Calculated properties

formula; space group; system; method; remark; result
a free-standing (0001) film of 3 cation layers cut from wurtzite (P63mc) ZnO; -; 2×2 cell, with 2 × (OH⁻ added on the positive face and H⁺ added on the negative face) per 36 Å² cell; one-shot HSE06 on r2SCAN+rVV10 orbitals and geometries; "not checked against measurements; sensitive to the arrangement of H; the k-mesh can miss a band edge"; "ionisation energy of the positively polarised face 5.25 eV; VBM depth below the vacuum level of the negative polar face 6.08 eV; electron affinity (positive polarization face) 2.25 eV; EA (negative polar face) 3.08 eV; theoretical band-gap energy (counting any surface states) 3.0 eV"
α-quartz SiO2(0001) surface with 9.7 geminal OH groups per nm²; -; "etch step (*O)Si(OH)3 + H2O(g) → *OH + Si(OH)4(g) (H2O breaking the last Si-O back bond; once the site has reacted with 1 H2O), 1.44 nm² cell"; transition-state theory on HSE06-D3(BJ)//r2SCAN+rVV10 with a CCSD(T) cluster correction; "r2SCAN+rVV10 missed its lab check on barriers; a higher saddle may lie on the way; the products lie above the transition state"; "log10(r/s⁻¹) for barrier crossing per vacant site from the gas at 1 Torr and 25 °C -15.3; log10(r/s⁻¹) for barrier crossing per vacant site from the gas at 1 Torr and 250 °C -8.2; log10(r/s⁻¹) for barrier crossing per vacant site from the gas at 1 Torr and 600 °C -4.3; log10 of the rate constant in s⁻¹ for reaction from the adsorbed state at 25 °C -13.7; log10 of the rate constant in s⁻¹ for reaction from the adsorbed state at 250 °C -2.6; log10 of the rate constant in s⁻¹ for reaction from the adsorbed state at 600 °C 3.2"
bare copper(111); -; "tricarbonyl(trimethylenemethane)ruthenium adsorbed on a full inhibitor layer of methanesulfonic acid (bound by MeSO3H → CH3SO3* + ½ H2; 5.4 per nm²), less one molecule per cell,, 1.48 nm² cell"; transition-state theory on r2SCAN+rVV10; "not checked against measurements; the reference layer relaxed to a lower form; with estimated vibrations"; "Arrhenius E_a for molecular desorption at 250 °C 0.52 eV; log10(ν_des / s⁻¹) for desorption of the intact molecule at 250 °C 17.6; log10 of the first-order rate constant for molecular desorption in s⁻¹ at 150 °C 11.4; log10 of the first-order rate constant for molecular desorption in s⁻¹ at 250 °C 12.6"
reaction of adsorbed BF with adsorbed H to form adsorbed HF and adsorbed B on molybdenum (321); -; -; RPBE//rev-vdW-DF2; not checked against measurements; surface reaction energy ΔE, each adsorbate in its own cell 1.64 eV
gas-phase silylation reaction PtCl2(CO)2 + SiH4 → Pt(SiH3)Cl(CO)2 + HCl; -; -; ωB97M-V//ωB97X-D3(BJ); not checked against measurements; 298 K enthalpy of the transition structure for elementary step 1 of 2 on the singlet PES relative to infinitely separated reactants 105.0 kJ/mol
CoSi2 film grown by thermal ALD from successive CoCl2, SiCl4 and H2 exposures, in that order, on Si-terminated CoSi2(111); -; doses: 10 Pa for 2 s then 100 Pa for 10 s then 100 Pa for 10 s, with 5 s purges; a mean-field microkinetic model on optB88-vdW//rev-vdW-DF2 (worse than guessing on published processes); "this model missed its lab check; growth from the precursor alone may be false; some by-products' volatility is assumed; saturation is unsure, as dense layers rebuild the surface; self-limited growth, off the film's composition"; "net Co deposition per ALD cycle at 200 °C 0.87 atoms/nm²; net Si deposition per ALD cycle at 200 °C 0.00 atoms/nm²; net Co deposition per ALD cycle at 300 °C 4.1 atoms/nm²; net Si deposition per ALD cycle at 300 °C 0.00 atoms/nm²; net Co deposition per ALD cycle at 400 °C 5.0 atoms/nm²; net Si deposition per ALD cycle at 400 °C 0.00 atoms/nm²"
isolated W adatom on Ta(110) with 25% Sn in the top layer; -; -; transition-state theory on PBEsol with r2SCAN+rVV10's prefactor; "not checked against measurements; the added element's arrangement is assumed"; "site-to-site jump frequency per path along the easiest direction at 25 °C 4.9e-20 s⁻¹; site-to-site jump frequency per path along the easiest direction at 100 °C 1.3e-13 s⁻¹; site-to-site jump frequency per path along the easiest direction at 250 °C 2.8e-06 s⁻¹; site-to-site jump frequency per path along the easiest direction at 400 °C 0.032 s⁻¹"
Si32P4O74 model of phosphosilicate glass with one phosphorus atom per eight silicon atoms; -; reaction P-O + H2 → P-H + H-O of one molecule with one P-O bond, at one 1.58 Å bond picked for a low transition state, with the attacked P bonded to 4 O, and the leaving O to 1 P and 1 Si at an angle of 143° to the bond; r2SCAN on r2SCAN+rVV10 geometries; "the same calculation in r2SCAN+rVV10 missed its lab check on reaction energies; the glass is a bond-switching model"; reaction energy relative to the gas-phase molecule and the pristine glass (negative = exothermic) 0.08 eV
tetragonal ordered Ge0.25Si0.75; P-4m2, no. 115; point defect Pd_Si, an ordered alloy, on the 1c site with 4 Si neighbours at a mean 2.36 Å; r2SCAN with HSE06 band edges; "a charge may not be stable; this method missed its lab check"; highest stable charge state 2 e
non-crystalline InGaZnO4; -; "O atom (of a hydroxyl; neighbours Ga at 1.87 Å (which has 5 O), In at 2.10 Å (6 O); H at 0.995 Å; 1.0 Å from the defect) at interstitial H (charge +1; as a hydroxyl; nearest metals Ga at 2.3 Å, In at 2.6 Å, Ga at 2.6 Å, Zn at 2.7 Å and Ga at 2.9 Å), 1 eV broadening, energy scale calibrated to ZnO's measured peak"; r2SCAN with a full core hole; "such values missed their lab check; a learned potential made the glass"; "leading-edge position of the O K-edge XAS at σ_abs = 0.25 Mb 533.81 eV; O K-edge XAS centroid (528–548 eV) 539.55 eV; O K-edge XAS peak position (only peak) 538.5 eV"
bare Ru(0001); -; reaction Pt(MeCp)Me3 → Pt(MeCp)Me2* + Me* (dissociative adsorption), 1.01 nm² cell; RPBE//r2SCAN+rVV10; "r2SCAN+rVV10 missed its lab check on barriers; a barrierless path may exist; a lower path may exist; the path was followed in a higher electronic state"; "activation energy from the adsorbed state 0.48 eV; energy of the transition state above the separated reactants 1.05 eV; barrier for the reverse reaction 0.37 eV; effective energy barrier (largest climb from any state to any later state on the path) 1.05 eV"
free pair of neutral magnesium and lanthanum atoms; -; lowest electronic state found, relative to the separate atoms; scalar-relativistic PBE0; not checked against measurements; "V(r = 0.6 Å) 727.8 eV; V(r = 0.7 Å) 440.1 eV; V(r = 0.8 Å) 272.0 eV; V(r = 0.9 Å) 176.4 eV; V(r = 1 Å) 120.8 eV; V(r = 1.1 Å) 86.47 eV"
bare monoclinic HfO2(-111); -; ligand transfer O* + PCl3 → O-PCl2* + Cl*, which hands Cl to a top Hf atom (originally bonded to 6 O), 1.31 nm² cell; ωB97M-V//r2SCAN+rVV10; not checked against measurements; pre-reaction adsorption energy, negative for a bound state -1.12 eV
C substituting for one Si atom in the outermost atomic layer of Si-terminated NbSi2(10-12); -; C relaxes off the site; RPBE on rescaled rev-vdW-DF2 geometries; the same calculation in rev-vdW-DF2 missed its lab check on pure metals; "E_sub (C from CH4(g) − 2 H2(g), Si to Si(s)) 3.29 eV; segregation energy ΔE_seg referenced to a like site 4.1 Å beneath the surface (negative values favour this site) -1.34 eV"
cubic IrAl; Pm-3m, no. 221; randomly distributed Ir_Al substitutional defects, 2.8 per 100 lattice sites, or 6% of the Al sites; PBEsol; a cell changed shape, which a film might not allow; "minimum interatomic distance r_min for Al-Al pairs 2.77 angstrom; smallest separation between any aluminum atom and its nearest iridium neighbour 2.43 angstrom; minimum interatomic distance r_min for Ir-Ir pairs 2.56 angstrom"
β-silicon nitride; -; point defect Cr_Si, neutral, 2 unpaired electrons, 1e20 defects/cm³, averaged over directions; PBEsol (partly with r2SCAN force constants) + T-matrix and Boltzmann transport; "the same calculation in r2SCAN missed its lab check; leaves out scattering by the defect's spin or reorientation; this method makes the pure crystal's conductivity far too high"; "lattice thermal conductivity κ_L at 300 K in the mass-only approximation for defect scattering 131 W/m-K; lattice thermal conductivity at 300 K with defect scattering from force-constant changes only 105 W/m-K"
HCOOH(a) → COOH(a) + H(a) on the Co(0001) facet; -; -; r2SCAN+rVV10//rev-vdW-DF2; not checked against measurements; surface reaction energy ΔE, each adsorbate in its own cell -0.53 eV
gaseous SEt; -; -; ωB97M-V//PBE0-D3(BJ); -; ground-state spin multiplicity, M = 2S + 1 2
aluminum (Al); -; V_Al-mediated Nb_Al diffusion, path: the lowest for long-range travel; r2SCAN; the same calculation in PBEsol missed its lab check; "minimum eigenvalue of ΔP_ij = P_ij(saddle) − ⟨P_ij(ground state)⟩, averaged over orientations, P being the elastic dipole tensor (positive for expansion) -4.9 eV; middle eigenvalue of ΔP = P_saddle − ⟨P_ground state⟩, with ⟨ ⟩ the average over orientations (positive for lattice expansion) -2.5 eV; max. principal value of the migration dipole tensor, transition state minus orientational average of the ground state (> 0 for expansion) 6.4 eV"
pristine RuAl(110); -; "Mo atom (in C5MoO5; bonded to 5 C and O, and to 2 Al of the surface) of reacted Mo(CO)6 (split into C5MoO5 (on Al and Ru) and CO (on Al and Ru)), coverage 1.00 per nm²"; r2SCAN+rVV10; other products may be lower; "d_min(Mo–C) 2.00 angstrom; longest Mo-C bond distance 2.54 angstrom; bond length d(Mo-O) 2.33 angstrom; minimum adsorbate–substrate bond length d(Mo–Al) 2.75 angstrom; Mo-Al bond length to surface (max) 2.80 angstrom; height above the topmost non-hydrogen atom of the adsorbate-free surface 2.2 angstrom"
monoclinic HfO2(010) between TiN(001) electrodes with 7.5 more O per nm²; -; "Ti atom (bonded to 2 O at 1.87 to 2.01 Å and 5 N at 2.09 to 2.40 Å; in the electrode's outer plane) in a stack"; PBEsol ΔSCF on r2SCAN geometries; "atoms' shifts narrowly missed their lab check; one small model of the interface"; "Fermi-level-referenced Ti 2p3/2 binding energy (calibrated with one measured line) 456.55 eV; Ti 2p binding energy shift relative to the average peak position in the electrode interior 0.97 eV; initial-state Ti 2p CLS (vs. electrode interior average) 0.81 eV; Ti 2p final-state shift (screening part only) relative to the electrode-interior mean 0.16 eV"
cubic carbon (C); Fd-3m, no. 227; point defect N_C, charge 0, spin 1/2, about C3v symmetry, nucleus: C with 3 C at 1.48 Å, with the most spin; HSE06; -; "¹³C hyperfine tensor eigenvalue with the smallest absolute value 128 MHz; intermediate-magnitude principal value of the ¹³C hyperfine tensor 128 MHz; largest-magnitude principal value of the ¹³C hyperfine tensor 334 MHz; core-polarization contribution to the ¹³C isotropic hyperfine coupling constant -82.0 MHz"
Si(110) surface with its remaining dangling bonds terminated by H; -; reaction Si3H8(g) → Si2H5* + SiH3* (dissociative adsorption) at two bonded surface atoms (bare Si and bare Si), 1.25 nm² cell; HSE06-D3(BJ)//r2SCAN+rVV10 with a CCSD(T) cluster correction; "r2SCAN+rVV10 missed its lab check on barriers; a lower path may exist"; "activation energy from the adsorbed state 0.59 eV; energy of the transition state above the separated reactants -0.07 eV; barrier for the reverse reaction 2.64 eV; effective energy barrier (largest climb from any state to any later state on the path) 0.59 eV"
ZrRhSn; P-62c; r2SCAN structure; HSE06; -; v_F (Fermi-surface average) 3.22 ×10⁵ m/s
Al–Cl bond cleavage in adsorbed Al(CH3CH(CH2)CH3)Cl to give adsorbed Al(CH3CH(CH2)CH3) and Cl on Al/Ni-terminated NiAl(110); -; -; optB88-vdW//rev-vdW-DF2; "the same calculation in rev-vdW-DF2 missed its lab check; no saddle was found on the path; the top lies below the separated reactants or products"; energy of the highest point on the proposed path relative to the adsorbed reactant 0.47 eV
WO2Cl2 + HI → WO(OH)Cl2I (addition, gas phase); -; -; r2SCAN-D4//ωB97X-D3(BJ); "not checked against measurements; part of the path wasn't followed, so the barrier may be higher"; activation enthalpy at 298 K relative to the separated reactants on the singlet surface 29.8 kJ/mol
near-interfacial V_O in an amorphous ZrO2/SiO2 bilayer, both layers amorphous; -; 0.3 Å into the amorphous ZrO2 from interface 1, total charge +2, reaction: H in the O vacancy + H on a nearby anion → the vacancy + H2; HISS; "one path at one site in one model; not checked against measurements"; reverse energy barrier 1.73 eV
clean GaN(10-10), strained by −3.0% in its plane; -; neutral In atom on Ga's site, 1.24 nm² cell; rev-vdW-DF2//r2SCAN+rVV10; r2SCAN+rVV10 missed its lab check; "segregation energy from the sixth atomic layer to the top atomic layer, negative if favourable -0.52 eV; segregation energy from the sixth atomic layer to the second atomic layer, negative if favourable 0.00 eV; 6th-to-3rd-layer segregation energy, negative when segregation is favoured -0.12 eV; E_seg(6→4), negative = favourable -0.01 eV"
electron-induced cleavage of a free CoF2(OH) molecule into neutral CoF2, the OH⁺ fragment ion and 2 outgoing electrons; -; -; ωB97M-V//ωB97X-D3(BJ); not checked against measurements; E_th (thermochemical, 0 K) 14.98 eV
bare (101) surface of anatase TiO2; -; ordered monolayer of the amine C18H39N (R-NH2 → RNH2*, R = octadecyl), 5.17 molecules per nm², 2 per cell; BEEF-vdW on rev-vdW-DF2 geometries; "this kind of calculation missed its lab check; such changes were mostly too negative"; WF shift vs. uncoated substrate (flat-band vacuum-level step) -2.87 eV
gaseous RhClF5; -; -; r2SCAN-D4//ωB97X-D3(BJ); the doublet is spin-contaminated, so the true gap may be twice this; energy of the doublet relative to the quartet 46.4 kJ/mol
cubic SrTiO3; Pm-3m; interstitial F, in the growth that favours it most, with chemical potentials relative to the elements of -3.27 eV for F; r2SCAN with HSE06 band edges; "a lower state may be missing; not checked against measurements"; "charge-state +1 formation energy (E_F at the VB maximum) 0.84 eV; charge-state 0 formation energy (E_F at the VB maximum) 3.43 eV; charge-state -1 formation energy (E_F at the VB maximum) 4.72 eV; defect formation enthalpy with the Fermi energy at midgap 2.51 eV"